Calculated properties

Crystal  Space group  System  Method  Remark  Result
monoclinic Sr2AuN (110)  #11  film 8.9 angstroms in thickness  DFT-HSE06  -  theoretical minimum direct band gap 0.533 eV
triclinic PdO2F2  #2  neutral point defect Va_O (site 1 of 2), 30-atom host supercell, chemical potentials taken from the elemental phases  rMS-RPBEl  doubtful: it includes the strain energy of another functional's geometry  defect formation energy 0.31 eV
tetragonal UPS  #129  point defect Sb_S, 12.5% Sb substitution  DFT-PBEsol  -  lattice parameter a 3.772 Å; c-axis lattice parameter 7.746 Å; average distance from the dopant site to its 5 nearest neighbors 2.926 Å; volume change per atom 2.910 %
tetragonal ZrNi2Si2  #139  point defect In_Ni, substituted fraction x = 1/10  DFT-HSE06  -  substitutional energy 2.64 eV